Calculations on InAl2P3 in Cmc21 (start: r²SCAN) with G₀W₀@r²SCAN yield a min. E_g^dir (G0W0, r2SCAN start) of 2.98 eV and a minimum direct gap minus fundamental gap from G0W0 on top of r2SCAN of 0.20 eV.